First-principles data

ZnGa$_{10}$O$_{16}$ (R3m) | HSE06 | HSE06 BTE lattice thermal conductivity κ$_{L}$ in the best-conducting direction at 300 K 12.91 W/(m·K) | Δκ$_{L}$/κ$_{L}$ from natural to isotopically pure composition (HSE06, 300 K) 0.87 %
stannite Cu$_{2}$ZnSiTe$_{4}$ (I-42m) | HSE06 | HSE06 BTE lattice thermal conductivity κ$_{L}$ in the best-conducting direction at 300 K 7.76 W/(m·K)
pyrochlore calcium pyroantimonate | HSE06 | HSE06 BTE lattice thermal conductivity κ$_{L}$ in the best-conducting direction at 300 K 11.04 W/(m·K)
GeAsS (P-1), temperature: 300 | HSE06+D3 | HSE06 BTE lattice thermal conductivity κ$_{L}$ in the best-conducting direction at 300 K 16.12 W/(m·K) | average lattice thermal conductivity without isotope scattering at 300 K from the Boltzmann transport equation using HSE06 8.54 W/(m·K) | four-phonon scattering rate normalized to the total rate for heat-carrying phonons at 300 K (BTE at the HSE06 level) 11.7 % | mean free path above which phonons carry half of the heat at 300 K (Boltzmann transport, HSE06) 49.1 nm | a-axis lattice thermal conductivity at 300 K (BTE, HSE06) 6.68 W/(m·K) | κ$_{L}$ along b at 300 K (BTE, HSE06) 16.10 W/(m·K)